Simulation summary

Formula  System  Functional  Shortest Cu–Cu bond length [Å]  Longest Cu–Cu bond length [Å]  Surface–adsorbate Cu–Ti bond length [Å]
pristine Cu(111)  surface Cu atom (bonded to 9 Cu, and to Ti of the adsorbate; 0.2 Å below the adsorbate-free surface's top heavy atom) beside intact adsorbed TiBr4, adsorbed at a surface density of 1.14 × 10¹⁴ per cm²  r²SCAN+rVV10  2.37  2.55  2.32